Calculated properties

We ran DFT-r2SCAN on Ir2PdRh9 (P4/mmm) and found that its volume per atom is 13.9 A^3/atom.

When CsGeAt3 (R3m) is calculated with r²SCAN+rVV10, the volume per atom is 45.2 A^3/atom.